Calculated properties

monoclinic Sn5S2Te3 (Cm, #8), +1% equibiaxial strain in (001); SevenNet-0 (machine-learned potential) (remark: doubtful: it relaxed to a cell whose proportions differ from the given one's by over 8%); energy relative to the unstrained cell -3.738 meV/atom; mean in-plane stress, positive in tension 0.423 GPa
orthorhombic Mg3ZnO4 (Cmmm, #65), +1.2% equibiaxial strain in (001); r2SCAN; energy relative to the unstrained cell 3.026 meV/atom; mean in-plane stress, positive in tension 4.463 GPa
MgO (P3m1), +3.6% shear strain between [1-100] and [11-20]; PBEsol; energy relative to the unstrained cell 2.089 meV/atom; shear stress 1.558 GPa
rhombohedral GaAl3P2Sb2 (R3m, #160), strained +3.6% in shear between [11-20] and [1-100]; GAM; energy relative to the unstrained cell 3.559 meV/atom; shear stress 1.289 GPa
chalcopyrite MgSiAs2 (I-42d), +3.6% shear strain between [001] and [100]; PBEsol; energy relative to the unstrained cell 3.879 meV/atom; shear stress 1.482 GPa
rhombohedral Ba3Sc4O9 (R-3, #148), +3% equibiaxial strain in (11-20); rigid-ion Morse (force field); energy relative to the unstrained cell 19.98 meV/atom; mean in-plane stress, positive in tension 6.967 GPa
SnSi3 (Imm2), +1.6% uniaxial strain along [001]; r²SCAN+rVV10; energy relative to the unstrained cell 2.534 meV/atom; uniaxial stress, positive in tension 2.188 GPa
orthorhombic aluminum niobate (Pnc2, #30), uniaxial [100] strain of +0.8%; vdW-DF-cx; energy relative to the unstrained cell 0.561 meV/atom; uniaxial stress, positive in tension 2.462 GPa
rhombohedral ScGaZnO4 (R3m, #160), +0.75% equibiaxial strain in (0001); LDA; energy relative to the unstrained cell 1.228 meV/atom; mean in-plane stress, positive in tension 2.336 GPa
tetragonal zircon bismuth vanadate, +2.25% (001) biaxial strain, out-of-plane dimension fixed; LDA; energy relative to the unstrained cell 10.60 meV/atom; mean in-plane stress, positive in tension 5.329 GPa
trigonal Ga3Al3P2Sb4 (P3m1, #156), uniaxial [11-20] strain of +1.5%; GAM; energy relative to the unstrained cell 1.278 meV/atom; uniaxial stress, positive in tension 1.157 GPa
ZnCd3SSe2Te (Cm), +2% uniaxial strain along [010]; PET-OMat-S (machine-learned potential); energy relative to the unstrained cell 1.652 meV/atom; uniaxial stress, positive in tension 0.922 GPa
tetragonal Cu2HgSnS4 (I-42m, #121), -0.75% equibiaxial strain in (001); r²SCAN+SOC; energy relative to the unstrained cell 0.540 meV/atom; mean in-plane stress, positive in tension -0.545 GPa
monoclinic gallium monochloride (C2/m, #12), strained +2.4% in shear between [100] and [010]; rVV10 (remark: doubtful: it relaxed to a cell whose proportions differ from the given one's by over 8%); energy relative to the unstrained cell 0.532 meV/atom; shear stress 0.259 GPa
normal spinel magnesium aluminate, -2% equibiaxial strain in (110); rigid-ion Morse (force field); energy relative to the unstrained cell 8.621 meV/atom; mean in-plane stress, positive in tension -7.328 GPa
monoclinic SnSi2Ge3 (Cm, #8), -2% equibiaxial strain in (001); r2SCAN; energy relative to the unstrained cell 9.315 meV/atom; mean in-plane stress, positive in tension -3.250 GPa
trigonal GeSi7 (P3m1, #156), -1% equibiaxial strain in (10-10); r2SCAN; energy relative to the unstrained cell 2.936 meV/atom; mean in-plane stress, positive in tension -2.312 GPa
Al6PAs5 (C222), -1.5% biaxial strain in the (001) plane; r2SCAN; energy relative to the unstrained cell 4.029 meV/atom; mean in-plane stress, positive in tension -1.942 GPa
graphite (C) (P63/mmc), +2% uniaxial strain along [1-100]; r²SCAN+rVV10; energy relative to the unstrained cell 11.37 meV/atom; uniaxial stress, positive in tension 20.60 GPa
orthorhombic Sr2Au (Pnnm, #58), +1.2% equibiaxial strain in (010); PET-MAD-S 1.6 (machine-learned potential); energy relative to the unstrained cell 0.938 meV/atom; mean in-plane stress, positive in tension 0.304 GPa
rhombohedral Cd3Hg2SeTe4 (R3m, #160), -2.4% (10-10) biaxial strain, out-of-plane dimension fixed; Stillinger-Weber (force field); energy relative to the unstrained cell 12.42 meV/atom; mean in-plane stress, positive in tension -2.660 GPa
tetragonal AlB2N3 (I-4m2, #119), +2.25% equibiaxial strain in (110); r2SCAN; energy relative to the unstrained cell 13.06 meV/atom; mean in-plane stress, positive in tension 12.77 GPa
GaAl5P5As (Cm), +2% biaxial strain in the (001) plane; PBEsol; energy relative to the unstrained cell 8.847 meV/atom; mean in-plane stress, positive in tension 3.343 GPa
cubic BeZn3Te4 (P-43m, #215), +1.5% equibiaxial strain in (111); SevenNet-l3i5 (machine-learned potential); energy relative to the unstrained cell 3.816 meV/atom; mean in-plane stress, positive in tension 1.423 GPa
monoclinic lead metaniobate (C2/m, #12), +3% equibiaxial strain in (001); AM05; energy relative to the unstrained cell 15.42 meV/atom; mean in-plane stress, positive in tension 5.433 GPa
monoclinic Ga2Al2As3Sb (C2, #5), -3% equibiaxial strain in (001); PBEsol; energy relative to the unstrained cell 17.18 meV/atom; mean in-plane stress, positive in tension -3.884 GPa
cubic ZrPtSn (F-43m, #216), +3% [001] uniaxial strain, lateral dimensions fixed; WC; energy relative to the unstrained cell 11.79 meV/atom; uniaxial stress, positive in tension 6.112 GPa
wurtzite beryllium sulfide, +0.75% equibiaxial strain in (11-20); LDA; energy relative to the unstrained cell 0.994 meV/atom; mean in-plane stress, positive in tension 1.706 GPa
orthorhombic BeZn3S2Se2 (Cmm2, #35), +1% equibiaxial strain in (001); PET-OMat-S (machine-learned potential); energy relative to the unstrained cell 1.193 meV/atom; mean in-plane stress, positive in tension 0.931 GPa
rhombohedral InAlSb2 (R3m, #160), uniaxial [11-20] strain of -0.8%; r2SCAN; energy relative to the unstrained cell 0.467 meV/atom; uniaxial stress, positive in tension -0.582 GPa
Ag2CdGeSeTe3 (Cm), +2% uniaxial strain along [100], other dimensions held; PBEsol; energy relative to the unstrained cell 2.497 meV/atom; uniaxial stress, positive in tension 1.329 GPa
AlBPSb (P3m1), -1% biaxial strain in the (0001) plane; PBEsol+SOC; energy relative to the unstrained cell 2.754 meV/atom; mean in-plane stress, positive in tension -2.287 GPa